compound; system; method; remark; result
Ruddlesden-Popper Sr4Ti3O10; (001) film at -0.5% biaxial strain, space group Cmce, the ideal Ruddlesden-Popper cell's axes a ≤ b, single domain at 0 K and fixed strain; DFT (PBEsol); the same calculation in r2SCAN+rVV10 missed its lab check; "directionally averaged static relative permittivity ε_r 185; zero-frequency dielectric constant for E ⊥ film plane 42.5; ε_a(0) 256; ε_b(0) 256; total (ionic + electronic) dielectric constant in the c direction 42.5"
tetragonal ZrO2:Zn,Mo (P42/nmc, 3.12% Zn and 3.12% Mo relative to all cations); fully relaxed, single Zr30ZnMoO64 SQS; r²SCAN+rVV10; this method missed its lab check; "mean strain-clamped static permittivity, electronic plus ionic 44.9; lowest eigenvalue of the clamped static dielectric tensor 19.4; middle eigenvalue of the static dielectric tensor at fixed strain 55.7; ε_max^S (static, largest principal value) 59.7"
anatase TiO2:Lu (2 Lu replacing Ti, 1 O vacancy, 12-formula-unit cell); energetically most favorable arrangement found, stress-free cell (P1), referred to ideal anatase axes with a ≤ b, mechanically clamped single-domain response at 0 K; DFT (PBEsol); the same calculation in r2SCAN+rVV10 missed its lab check; "directionally averaged static relative permittivity ε_r 35.8; ε_a(0) 53.6; ε_b(0) 31.6; total (ionic + electronic) dielectric constant in the c direction 22.2"
t-ZrO2 (P42/nmc); on a (001) polar-phase template at -3% epitaxial strain, each phase in its own minimum-energy orientation; r²SCAN+rVV10; this method missed its lab check; "mean strain-clamped static permittivity, electronic plus ionic 39.1; out-of-plane static dielectric constant at fixed strain, with the fourfold axis along the film normal 17.8; lowest eigenvalue of the clamped static dielectric tensor 17.8; middle eigenvalue of the static dielectric tensor at fixed strain 44.7; ε_max^S (static, largest principal value) 54.9"
lanthanum-doped tetragonal HfO2 (space group P42/nmc) with La on 6.25% of its cation sites and compensating vacancies on 1.56% of its O sites; 0% biaxial strain relative to the polar phase's (111) plane, lowest-energy orientation for this phase, one Hf30La2O63 SQS cell; r2SCAN meta-GGA; "the same calculation in r2SCAN+rVV10 missed its lab check; the tetragonal cell is distorted, and is tetragonal only on average"; "mean strain-clamped static permittivity, electronic plus ionic 32.9; clamped out-of-plane static dielectric constant, with the fourfold axis tilted about 55° from the normal 33.9; lowest eigenvalue of the clamped static dielectric tensor 23.7; middle eigenvalue of the static dielectric tensor at fixed strain 31.2; ε_max^S (static, largest principal value) 43.7"
perovskite KTaO3; (001) film at -1% biaxial strain, space group P4mm, pseudocubic axes a ≤ b, single domain at 0 K and fixed strain; DFT-LDA; "the same calculation in r2SCAN+rVV10 missed its lab check; functionals disagree over twofold along one direction; functionals disagree on how polar it is; the cell is polar, so this may be a frozen ferroelectric's response; the soft mode is very sensitive to the pseudopotentials"; "directionally averaged static relative permittivity ε_r 205; zero-frequency dielectric constant for E ⊥ film plane 458; ε_a(0) 77.9; ε_b(0) 77.9; total (ionic + electronic) dielectric constant in the c direction 458"
Sc-substituted m-phase HfO2 (P21/c) with a Sc cation fraction of 12.5% and a compensating O-vacancy fraction of 3.12%; +2% biaxial strain relative to the polar phase's (111) plane, lowest-energy orientation for this phase, one Hf28Sc4O62 SQS cell; r2SCAN meta-GGA; not checked against measurements; "mean strain-clamped static permittivity, electronic plus ionic 18.3; zero-frequency out-of-plane permittivity, strain-clamped, with long axis roughly 55° and twofold axis roughly 55° from the film normal and the normal in the obtuse monoclinic angle 19.6; average high-frequency dielectric constant ε_∞ 4.60; lowest eigenvalue of the clamped static dielectric tensor 15.5; middle eigenvalue of the static dielectric tensor at fixed strain 19.7; ε_max^S (static, largest principal value) 19.7"
Sc-substituted m-phase ZrO2 (P21/c) with a Sc cation fraction of 12.5% and a compensating O-vacancy fraction of 3.12%; fully relaxed, single Zr28Sc4O62 SQS; HSE06 hybrid DFT; -; "mean strain-clamped static permittivity, electronic plus ionic 18.7; lowest eigenvalue of the clamped static dielectric tensor 16.2; middle eigenvalue of the static dielectric tensor at fixed strain 19.5; ε_max^S (static, largest principal value) 20.3"
perovskite SrTiO3 with 1 Sr replaced by Y and 1 Ti by Al in a supercell of 8 formula units; single SQS cell clamped at its stress-free shape and volume, P1 space group, pseudocubic setting with a ≤ b ≤ c, one domain, T = 0 K; DFT (PBEsol); "the same calculation in r2SCAN+rVV10 missed its lab check; the cell is polar, so this may be a frozen ferroelectric's response; omits the quantum motion that keeps real SrTiO3 non-polar"; "directionally averaged static relative permittivity ε_r 126; ε_a(0) 185; ε_b(0) 107; total (ionic + electronic) dielectric constant in the c direction 86.2"
perovskite SrTiO3 with 1 Ba for Sr in 4 formula units; (001) film at +3% biaxial strain, space group Pmm2, pseudocubic axes a ≤ b, single domain at 0 K and fixed strain; r²SCAN+rVV10 with PBEsol's Born charges and ε∞; "this method missed its lab check; for one orientation of the dopants; the cell is polar, so this may be a frozen ferroelectric's response; its symmetry isn't settled; omits the quantum motion that keeps real SrTiO3 non-polar"; "directionally averaged static relative permittivity ε_r 49.7; zero-frequency dielectric constant for E ⊥ film plane 65.6; ε_a(0) 41.8; ε_b(0) 41.8; total (ionic + electronic) dielectric constant in the c direction 65.6"
rutile-type TiO2 with 1 In and 1 P substituted on the Ti sublattice per 8-formula-unit cell; clamped single-domain crystal at 0 K, lowest-energy atomic arrangement found, optimized at zero stress, space group Cm, referred to ideal rutile axes a ≤ b; DFT-LDA; "the same calculation in r2SCAN+rVV10 missed its lab check; the cell is polar, so this may be a frozen ferroelectric's response; undoped rutile TiO2 comes out much too soft"; "directionally averaged static relative permittivity ε_r 91.0; ε_a(0) 104; ε_b(0) 104; total (ionic + electronic) dielectric constant in the c direction 64.7"
HfO2:Si (6.25 cat%) in the monoclinic P21/c phase; 0% biaxial strain relative to the polar phase's (001) plane, lowest-energy orientation for this phase, one Hf30Si2O64 SQS cell; DFT (PBEsol); not checked against measurements; "mean strain-clamped static permittivity, electronic plus ionic 17.8; ε_r,⊥ (static, clamped), long axis and twofold axis in the film's plane 20.9; average high-frequency dielectric constant ε_∞ 4.87; lowest eigenvalue of the clamped static dielectric tensor 15.2; middle eigenvalue of the static dielectric tensor at fixed strain 17.2; ε_max^S (static, largest principal value) 21.0"
rutile TiO2 with 1 Ge for Ti in 8 formula units; (001) film at -2% biaxial strain, space group C2/m, the ideal rutile cell's axes a ≤ b, single domain at 0 K and fixed strain; DFT (PBEsol); "the same calculation in r2SCAN+rVV10 missed its lab check; undoped rutile TiO2 comes out much too soft"; "directionally averaged static relative permittivity ε_r 132; zero-frequency dielectric constant for E ⊥ film plane 162; ε_a(0) 118; ε_b(0) 118; total (ionic + electronic) dielectric constant in the c direction 162"
silicon-substituted P21/c ZrO2 (6.25% of cation sites) with the dopants filling adjacent cation planes in turn, the planes stacked along the polar phase's b axis; Zr30Si2O64 cell at its equilibrium lattice parameters; DFT (PBEsol); -; "mean strain-clamped static permittivity, electronic plus ionic 19.6; lowest eigenvalue of the clamped static dielectric tensor 16.6; middle eigenvalue of the static dielectric tensor at fixed strain 20.0; ε_max^S (static, largest principal value) 22.3"
tetragonal (P42/nmc) HfO2 with Al on 6.25% of the cation sites, Si on 3.12% of the cation sites and compensating vacancies on 1.56% of the O sites; stress-free, one quasi-random Hf29Al2SiO63 cell; HSE06 hybrid DFT; "the same calculation in r2SCAN+rVV10 missed its lab check; the tetragonal cell is distorted, and is tetragonal only on average"; "mean strain-clamped static permittivity, electronic plus ionic 28.8; lowest eigenvalue of the clamped static dielectric tensor 18.6; middle eigenvalue of the static dielectric tensor at fixed strain 31.5; ε_max^S (static, largest principal value) 36.3"
Ga-substituted m-phase Hf0.5Zr0.5O2 (P21/c) with a Ga cation fraction of 6.25% and a compensating O-vacancy fraction of 1.56%; -3% biaxial strain relative to the polar phase's (001) plane, lowest-energy orientation for this phase, one Hf15Zr15Ga2O63 SQS cell; r2SCAN meta-GGA; not checked against measurements; "mean strain-clamped static permittivity, electronic plus ionic 17.9; static permittivity normal to the film at fixed strain, with its long axis along the film's normal and its twofold axis in the film's plane 15.6; average high-frequency dielectric constant ε_∞ 4.68; lowest eigenvalue of the clamped static dielectric tensor 15.1; middle eigenvalue of the static dielectric tensor at fixed strain 18.8; ε_max^S (static, largest principal value) 19.9"
(110) rs-SrO/rs-BaO SL; 2 and 1 cation planes in turn, stress-free, space group Immm, pseudocubic axes a ≤ b, single domain at 0 K and fixed strain; DFT-LDA; not checked against measurements; "directionally averaged static relative permittivity ε_r 36.3; total (electronic + ionic) out-of-plane dielectric constant 27.9; ε_a(0) 37.7; ε_b(0) 37.7; total (ionic + electronic) dielectric constant in the c direction 33.6"
tetragonal (P42/nmc) Hf0.5Zr0.5O2 with Er on 18.8% of the cation sites and compensating vacancies on 4.69% of the O sites; stress-free, one quasi-random Hf13Zr13Er6O61 cell; HSE06 hybrid DFT; "the same calculation in r2SCAN+rVV10 missed its lab check; the tetragonal cell is distorted, and is tetragonal only on average; nearer to cubic than to tetragonal"; "mean strain-clamped static permittivity, electronic plus ionic 29.2; lowest eigenvalue of the clamped static dielectric tensor 25.3; middle eigenvalue of the static dielectric tensor at fixed strain 26.1; ε_max^S (static, largest principal value) 36.1"
monoclinic (P21/c) HfO2 with Sc on 6.25% of the cation sites and compensating vacancies on 1.56% of the O sites; clamped to the polar phase's (111) plane at 0% biaxial strain, in its own lowest orientation, one quasi-random Hf30Sc2O63 cell; r²SCAN+rVV10; "not checked against measurements; the monoclinic phase is strongly distorted"; "mean strain-clamped static permittivity, electronic plus ionic 24.1; ε_r,⊥ (static, clamped), long axis ~55° and twofold axis ~55° to the film's normal, normal within its acute angle 20.9; average high-frequency dielectric constant ε_∞ 4.53; lowest eigenvalue of the clamped static dielectric tensor 15.4; middle eigenvalue of the static dielectric tensor at fixed strain 21.9; ε_max^S (static, largest principal value) 35.1"
rutile-structured TiO2 with 1 nitrogen substituted for oxygen and 1 interstitially incorporated hydrogen per 16 formula units; clamped single-domain crystal at 0 K, lowest-energy atomic arrangement found, optimized at zero stress, space group Cm, referred to ideal rutile axes a ≤ b; r²SCAN+rVV10 with PBEsol's Born charges and ε∞; "this method missed its lab check; the rutile cell can't hold a distortion that may lower it; the cell is polar, so this may be a frozen ferroelectric's response; undoped rutile TiO2 comes out much too soft"; "directionally averaged static relative permittivity ε_r 221; ε_a(0) 164; ε_b(0) 192; total (ionic + electronic) dielectric constant in the c direction 307"
strontium-doped tetragonal Hf0.5Zr0.5O2 (space group P42/nmc) with Sr on 3.12% of its cation sites and compensating vacancies on 1.56% of its O sites; -1% biaxial strain relative to the polar phase's (001) plane, lowest-energy orientation for this phase, one Zr16Hf15SrO63 SQS cell; r²SCAN+rVV10; "this method missed its lab check; linear only in small fields"; "mean strain-clamped static permittivity, electronic plus ionic 59.5; static permittivity normal to the film at fixed strain, with its fourfold axis in the film's plane 85.1; lowest eigenvalue of the clamped static dielectric tensor 20.8; middle eigenvalue of the static dielectric tensor at fixed strain 62.5; ε_max^S (static, largest principal value) 95.1"
tetragonal (P42/nmc) HfO2 with Ta on 12.5% of the cation sites and compensating vacancies on 3.12% of the cation sites; stress-free, one quasi-random Hf27Ta4O64 cell; r²SCAN+rVV10; "this method missed its lab check; the tetragonal cell is distorted, and is tetragonal only on average; linear only in small fields"; "mean strain-clamped static permittivity, electronic plus ionic 39.4; lowest eigenvalue of the clamped static dielectric tensor 21.6; middle eigenvalue of the static dielectric tensor at fixed strain 40.0; ε_max^S (static, largest principal value) 56.5"
polar orthorhombic (Pca21) ZrO2 with Ge on 6.25% of the cation sites; (001) thin film under -3% biaxial strain, one quasirandom Zr30Ge2O64 supercell; r2SCAN meta-GGA; not checked against measurements; "mean strain-clamped static permittivity, electronic plus ionic 24.5; film k value (static, out-of-plane, fixed strain) 29.8; average high-frequency dielectric constant ε_∞ 5.01; clamped static relative permittivity along a (long axis) 19.3; static dielectric tensor component ε_22 at constant strain 24.2; polar-axis (c) static dielectric constant, strain-clamped 29.8"
perovskite SrTiO3 with 1 Ti for Sr and 1 Sr vacancy in 8 formula units; lowest arrangement found, stress-free, space group P1, pseudocubic axes a ≤ b ≤ c, single domain at 0 K and fixed strain; DFT (PBEsol); "the same calculation in r2SCAN+rVV10 missed its lab check; functionals give different space groups; the cell is polar, so this may be a frozen ferroelectric's response; omits the quantum motion that keeps real SrTiO3 non-polar"; "directionally averaged static relative permittivity ε_r 60.9; ε_a(0) 101; ε_b(0) 56.2; total (ionic + electronic) dielectric constant in the c direction 25.4"
lanthanum-doped tetragonal ZrO2 (space group P42/nmc) with La on 6.25% of its cation sites and compensating vacancies on 1.56% of its O sites; +3% biaxial strain relative to the polar phase's (111) plane, lowest-energy orientation for this phase, one Zr30La2O63 SQS cell; r2SCAN meta-GGA; "the same calculation in r2SCAN+rVV10 missed its lab check; the tetragonal cell is distorted, and is tetragonal only on average; linear only in small fields"; "mean strain-clamped static permittivity, electronic plus ionic 46.1; clamped out-of-plane static dielectric constant, with the fourfold axis tilted about 55° from the normal 25.6; lowest eigenvalue of the clamped static dielectric tensor 20.9; middle eigenvalue of the static dielectric tensor at fixed strain 28.7; ε_max^S (static, largest principal value) 88.7"
Ce-doped t-ZrO2 (P42/nmc, 12.5% Ce on cation sites); 0% biaxial strain relative to the polar phase's (111) plane, lowest-energy orientation for this phase, one Zr28Ce4O64 SQS cell; r²SCAN+rVV10; this method missed its lab check; "mean strain-clamped static permittivity, electronic plus ionic 47.2; clamped out-of-plane static dielectric constant, with the fourfold axis tilted about 55° from the normal 47.0; lowest eigenvalue of the clamped static dielectric tensor 20.6; middle eigenvalue of the static dielectric tensor at fixed strain 59.1; ε_max^S (static, largest principal value) 61.9"
polar orthorhombic (Pca21) Hf0.5Zr0.5O2 with Ga on 12.5% of the cation sites and Ta on 12.5% of the cation sites; stress-free, one quasi-random Hf12Zr12Ga4Ta4O64 cell; DFT (PBEsol); -; "mean strain-clamped static permittivity, electronic plus ionic 26.9; clamped static relative permittivity along a (long axis) 21.2; static dielectric tensor component ε_22 at constant strain 30.0; polar-axis (c) static dielectric constant, strain-clamped 29.4"
Ca-substituted m-phase Hf0.5Zr0.5O2 (P21/c) with a Ca cation fraction of 6.25% and a compensating O-vacancy fraction of 3.12%; +2% biaxial strain relative to the polar phase's (001) plane, lowest-energy orientation for this phase, one Hf15Zr15Ca2O62 SQS cell; r²SCAN+rVV10; not checked against measurements; "mean strain-clamped static permittivity, electronic plus ionic 17.9; ε_r,⊥ (static, clamped), long axis and twofold axis in the film's plane 20.0; average high-frequency dielectric constant ε_∞ 4.58; lowest eigenvalue of the clamped static dielectric tensor 15.3; middle eigenvalue of the static dielectric tensor at fixed strain 18.4; ε_max^S (static, largest principal value) 20.1"
tetragonal (P42/nmc) Hf0.5Zr0.5O2 with Al on 3.12% of the cation sites, Ga on 3.12% of the cation sites and compensating vacancies on 1.56% of the O sites; stress-free, one quasi-random Hf15Zr15AlGaO63 cell; HSE06 hybrid DFT; "the same calculation in r2SCAN+rVV10 missed its lab check; the tetragonal cell is distorted, and is tetragonal only on average; the cell is held, and may deform if free; linear only in small fields"; "mean strain-clamped static permittivity, electronic plus ionic 40.8; lowest eigenvalue of the clamped static dielectric tensor 19.2; middle eigenvalue of the static dielectric tensor at fixed strain 45.4; ε_max^S (static, largest principal value) 57.9"
polar orthorhombic (Pca21) HfO2 with Gd on 6.25% of the cation sites and compensating vacancies on 1.56% of the O sites; fully relaxed, single Hf30Gd2O63 SQS; r²SCAN+rVV10; -; "mean strain-clamped static permittivity, electronic plus ionic 21.2; clamped static relative permittivity along a (long axis) 18.8; static dielectric tensor component ε_22 at constant strain 22.5; polar-axis (c) static dielectric constant, strain-clamped 22.4"
tetragonal (P42/nmc) Hf0.5Zr0.5O2 with Lu on 6.25% of the cation sites and compensating vacancies on 1.56% of the O sites; clamped to the polar phase's (001) plane at -2% biaxial strain, in its own lowest orientation, one quasi-random Hf15Zr15Lu2O63 cell; r²SCAN+rVV10; this method missed its lab check; "mean strain-clamped static permittivity, electronic plus ionic 36.1; static permittivity normal to the film at fixed strain, with its fourfold axis in the film's plane 46.4; lowest eigenvalue of the clamped static dielectric tensor 20.0; middle eigenvalue of the static dielectric tensor at fixed strain 41.3; ε_max^S (static, largest principal value) 47.1"
ZrO2:Te (6.25 cat%) in the monoclinic P21/c phase; fully relaxed, single Zr30Te2O64 SQS; r²SCAN+rVV10; -; "mean strain-clamped static permittivity, electronic plus ionic 20.7; lowest eigenvalue of the clamped static dielectric tensor 17.3; middle eigenvalue of the static dielectric tensor at fixed strain 22.0; ε_max^S (static, largest principal value) 22.6"